Computed values

- InAl₂P₃(110) surface [Cmc2₁], against: GaAs: band alignment (HSE06, as a correction to r2SCAN) HSE06 conduction band offset relative to GaAs 0.59 eV, HSE06 VBO for holes coming from GaAs 0.59 eV, HSE06 limiting barrier height for carriers from GaAs 0.59 eV
- pseudobrookite-type Sc₂TiO₅(110) surface, against: GaAs: band alignment (HSE06, as a correction to r2SCAN) HSE06 conduction band offset relative to GaAs 1.51 eV, HSE06 VBO for holes coming from GaAs 2.12 eV, HSE06 limiting barrier height from GaAs at the most stable surface 1.51 eV
- Ca2LuTaO6 [Pc], (010) surface, against: GaAs: band alignment (HSE06, as a correction to r2SCAN) HSE06 conduction band offset relative to GaAs 2.91 eV, HSE06 VBO for holes coming from GaAs 1.88 eV, HSE06 limiting barrier height from GaAs at the most stable surface 1.88 eV